DFT results

## Sc4Ga3AlN8 (No. 81)
PET-MAD-S 1.6 (machine-learned potential) results
incompressibility: 163 GPa

## Ga2Al3 (No. 12), biaxially strained by -1.2% in the (001) plane
PET-MAD-S 1.6 (machine-learned potential) results
mean atomic volume: 16.2 Å^3/atom